Calculated properties

Q: What does r2SCAN+rVV10 give for Au₂SnF₈ [P1̄] (temp. 300 K)?
A: The median mean free path of heat carriers is 8.3 nm, the κ-weighted median phonon speed is 1.6 km s⁻¹ and the median phonon scattering time for heat-carrying modes is 4.9 ps.

Task: estimate the r2SCAN result for CaHgO₂ [R3̄m] (temp. 600 K).
Answer: median mean free path of heat carriers 21 nm, κ-weighted median phonon speed 2.9 km s⁻¹ and median phonon scattering time for heat-carrying modes 8.2 ps

Q: What does r2SCAN give for LiNdTiO₄ [P4/nmm] (temp. 600 K)?
A: The median mean free path of heat carriers is 3.5 nm, the κ-weighted median phonon speed is 3.2 km s⁻¹ and the median phonon scattering time for heat-carrying modes is 1.4 ps.

Q: What does r2SCAN give for Ca₂ZrSnO₆ [R3] (temp. 300 K)?
A: The median mean free path of heat carriers is 49 nm, the κ-weighted median phonon speed is 3.6 km s⁻¹ and the median phonon scattering time for heat-carrying modes is 10 ps.